Calculated properties

Formula & Space group & System & Theory & Remark & Result \\
\hline
freestanding (101)-oriented Hf$_{0.5}$Zr$_{0.5}$O$_2$ thin film 8 cation layers thick, cut from the ferroelectric orthorhombic Pca2_1 phase & - & polar axis along c, alternating Hf and Zr planes, 3 H$_2$O adsorbed on each surface and 1 H⁺ transferred from the positive to the negative surface per 37 Å² cell & one-shot HSE06 on r²SCAN+rVV10 orbitals and geometries & not checked against measurements & surface energy (mean of both faces, relative to the crystal and free H2O at 0 K) -0.03 J/m2 \\
α-quartz silicon dioxide & - & S-Zr pair ($\mathrm{S_{O}}$–$\mathrm{Zr_{Si}}$), net magnetization 0 μB (q = +2), 1 μB (q = +1), metastable geometry for q = +1 & HSE & it has rearranged away from the named sites; a lower electronic state was found; such energies were too low in their lab check & vertical emission energy if radiative (electron capture at charge +2) 2.66 eV; vertical photoionization energy (hole release from charge +2) 5.16 eV \\
cubic yttria & Ia$\bar{3}$, cubic & Y-site Bi ($\mathrm{Bi_{Y}}$), Y site surrounded by 6 O atoms averaging 2.28 Å away, m$_{tot}$(q = +1) = 1 μB, m$_{tot}$(q = 0) = 0 μB & HSE06 + one-dimensional multiphonon theory & one charge is never the lowest (negative U); the host also self-traps holes; such values missed their lab check badly, and real capture can be far faster & direct multiphonon capture cross-section at 300 K (hole capture at charge 0) 7.5e-17 cm²; direct multiphonon capture cross-section at 150 K (hole capture at charge 0) 7e-17 cm²; direct multiphonon capture cross-section at 450 K (hole capture at charge 0) 1e-16 cm²; direct multiphonon capture coefficient at 300 K (hole capture at charge 0) 5.1e-10 cm³/s; activation energy of the capture cross-section near 300 K (hole capture at charge 0) 0.01 eV \\
chd adsorbed on Ru(0001) precovered with 5.9 Cl per nm² & - & 1.02 nm² cell, chd: 1,3-cyclohexadiene & rev-vdW-DF2 & - & net Bader charge on the adsorbate -0.10 e; work function change on adsorption -0.40 eV; highest harmonic wavenumber of the adsorbate 3083 cm-1 \\
hafnium orthosilicate & I4$_1$/amd, tetragonal & F-vacancy pair ($\mathrm{F_{O}}$–$\mathrm{V_{Hf}}$), charge 0, spin 1/2, about C1 symmetry, nucleus: O with 1 Si at 1.69 Å and 1 Hf at 2.39 Å, with the most spin & r²SCAN on HSE06 geometries & this charge is never the stable one; in a test radical the isotropic part was over 25% off the all-electron value & isotropic ¹⁷O hyperfine coupling a -89.0 MHz; axial ¹⁷O hyperfine coupling b (A∥ = a + 2b) -122 MHz \\
amorphous In-Ga oxide (In:Ga = 1:1) & - & H atom (neighbours Ga at 1.59 Å (which has 4 O), In at 2.01 Å (5 O); nearest O at 2.37 and 2.54 Å) at an O vacancy with one H 3.2 Å away (charge -1; as H on metal; the missing O was bonded to 3 In and 1 Ga; the metals nearest to the vacant site are Ga at 1.7 Å, In at 1.8 Å, In at 2.5 Å, Ga at 3.6 Å and Ga at 3.7 Å) & r²SCAN & such values missed their lab check, which had only other elements; a learned potential made the glass; metals trap two of the electrons, and in HSE06 such forms are almost never as stable as charge +1 & quadrupole coupling C_Q of ²H 0.075 MHz; field-gradient asymmetry η 0.14 \\
amorphous indium-zinc oxide (5:1 In:Zn) & - & O atom (bonded to 3 In; 2.70 Å from the defect) at an O vacancy (charge +2; the missing O was bonded to 3 In; nearest metals In at 2.3 Å, In at 2.4 Å, In at 2.4 Å, In at 3.2 Å and In at 3.5 Å) & r²SCAN & not checked against measurements; a learned potential made the glass; without the cell's charged background, about 0.2 eV higher per unit of positive charge; with the core hole its sign may differ & initial-state O 1s binding-energy shift (relative to its element's mean in the defect-free film) 0.12 eV; initial-state O 1s binding-energy shift (relative to the same atom without the defect) 0.49 eV \\
individual cobalt adatom on a two-monolayer pseudomorphic iridium film on Rh(111) & - & - & r²SCAN+rVV10 & not checked against measurements; the program warned about an electronic state; the slab's magnetism may be an artefact; the added element's arrangement is assumed & hopping diffusion barrier in the easiest direction 0.193 eV \\
rock-salt magnesia & - & N-vacancy pair ($\mathrm{N_{O}}$–$\mathrm{V_{Mg}}$), charge 0, spin 1/2, about Cs symmetry, nucleus: Mg with 5 O at 2.00 to 2.15 Å, 2.55 Å from the atom with the most spin & PBEsol on HSE06 geometries & this charge is never the stable one; the isotropic part lacks core polarization & isotropic ²⁵Mg hyperfine coupling a -0.03 MHz; axial ²⁵Mg hyperfine coupling b (A∥ = a + 2b) -0.33 MHz \\
reaction AlH3(N(CH3)3)* → AlH2(N(CH3)3)* + H* on Al-terminated γ-TiAl(110) precovered with 6.6 I per nm² & - & 1.37 nm² surface supercell & RPBE//rev-vdW-DF2 & the layer rearranges into a higher form than its reference, and a lower one may exist; it may split as it lands; the surface itself rearranges; may include a further rebuilding of the surface; no saddle was found on the path; the reactant is unbound in this method, so this means little; the top lies below the separated reactants or products & energy of the proposed path's top above the adsorbed reactant -0.02 eV \\
step Si$_3$H$_8$* + Br* -> SiH$_3$SiH$_2$SiH$_2$* + HBr* over Sc/Si-terminated ScSi(010), axes c < a < b & - & - & harmonic transition-state theory on optB88-vdW//rev-vdW-DF2 & the same calculation in rev-vdW-DF2 missed its lab check on barriers; no saddle, and the path may rise further & log10 of the forward rate constant in s⁻¹ (200 °C, per site at unit coverages) -16.0; log10 of the forward rate constant in s⁻¹ (300 °C, per site at unit coverages) -10.5; log10 of the forward rate constant in s⁻¹ (400 °C, per site at unit coverages) -6.6 \\
(0001) face of hexagonal-phase La$_2$O$_3$ after hydroxylation, with OH at an areal density of 10.0 nm⁻² & - & C atom (in C2H3O2; bonded to 2 O and C) of the adsorbed product of the step OH* + AcOH → OAc* + H2O, adsorbed at a surface density of 0.83 × 10¹⁴ per cm² & r²SCAN ΔSCF on r²SCAN+rVV10 geometries & not checked against measurements; one of several forms of this termination; the surface is metastable, as it has a lower form; the product may have lower forms; a little less sure, as it converged slowly & core-level C 1s binding-energy shift (relative to C bonded to 2 O and C in gaseous AcOH) -2.68 eV; final-state (screening) part of the C 1s shift (relative to C bonded to 2 O and C in gaseous AcOH) -1.89 eV \\
rutile stannic oxide & - & O-site C ($\mathrm{C_{O}}$), magnetic moment 0 μB in charge state +4 and 1 μB in charge state +3, metastable configuration in charge states +4 and +3 & r²SCAN & it has rearranged away from the named sites; one charge is never the lowest (negative U); the same atoms are lower as another defect & mass-weighted displacement ΔQ between the charge states (+4/+3) 3.19 amu^½ Å; largest displacement of an atom between the charge states (+4/+3) 0.21 Å \\
tetragonal (P42/nmc) HfO2 with Sr on 6.25% of the cation sites and compensating vacancies on 3.12% of the O sites, with the dopants filling adjacent cation planes in turn, normal to the polar phase's c axis & - & stress-free, Hf30Sr2O62 cell & DFT-LDA & the same calculation in r2SCAN+rVV10 missed its lab check; the tetragonal cell is distorted, and is tetragonal only on average & energy relative to the polar Pca21 phase 3.4 meV per formula unit \\
reaction Me-amd* → CH3NC(CH3)NCH2* + H* on Al-terminated Ni2Al3(10-11) & - & Me-amd: N,N'-dimethylacetamidinate & optB88-vdW//rev-vdW-DF2 & the same calculation in rev-vdW-DF2 missed its lab check & activation barrier from the adsorbed reactant 1.16 eV \\
fluorinated tetragonal (rutile) GeO$_2$(110) with surface densities of 5.6 nm⁻² terminal F and 5.6 nm⁻² bridging F & - & etch step *GeF + HF(g) → *GeF-F + H (on 1 O) (HF splitting its H-F bond), 1.07 nm² supercell & HSE06-D3(BJ)//r²SCAN+rVV10 & sensitive to the slab's thickness & computed gap of the thin slab with its surface states (before the step) 4.05 eV; highest occupied level of the slab (before the step, relative to vacuum) -10.79 eV; lowest unoccupied level of the slab (before the step, relative to vacuum) -6.74 eV \\